* GeNi₂Si (space group Pmm2, no. 25): SCAN near-Fermi-level density of states (DOS, window half-width ≈ 0.2 eV) 0.282 states/eV per atom, mean Fermi speed 6.119 10⁵ m/s
* Ru2PtCoAl2 (space group P4mm), (110) surface, 8.2 Å film: r2SCAN meta-GGA near-Fermi-level density of states (DOS, window half-width ≈ 0.2 eV) 0.577 states/eV per atom, spin polarisation near the Fermi level -2.17 %, maximum site-projected spin moment 1.840 μB
* FeI₄Li (space group C2/m, no. 12), 2D form, 1L nanosheet: vdW-DF2 near-Fermi-level density of states (DOS, window half-width ≈ 0.2 eV) 0.784 states/eV per atom, spin polarisation near the Fermi level -15.49 %, maximum site-projected spin moment 3.567 μB
* 4H-Cu (space group P63/mmc), (0001) surface, 14.5 Å film: PW91 near-Fermi-level density of states (DOS, window half-width ≈ 0.2 eV) 0.325 states/eV per atom
* hcp Y (space group P63/mmc), (11-20) surface, 10.8 Å film: DFT (PBE) near-Fermi-level density of states (DOS, window half-width ≈ 0.2 eV) 1.946 states/eV per atom
* AcH₂ (space group Fm-3m, no. 225), (111) surface, 16.9 Å thick film: r2SCAN meta-GGA near-Fermi-level density of states (DOS, window half-width ≈ 0.2 eV) 0.228 states/eV per atom
* NbSe₂ (space group P6₃/mmc, no. 194), 2D form, 2-layer-thick film: r2SCAN meta-GGA near-Fermi-level density of states (DOS, window half-width ≈ 0.2 eV) 0.841 states/eV per atom
* PdSi (space group P4/nmm, no. 129), (100) surface, 13.6 Å thick film: DFT (PBE) (remark: doubtful) near-Fermi-level density of states (DOS, window half-width ≈ 0.2 eV) 0.275 states/eV per atom